V2WO6 (P42/mnm) | r2SCAN+U | average Bader volume of V: 7.8 Å3 | average Bader volume of W: 8.5 Å3 | average Bader volume of O: 12.0 Å3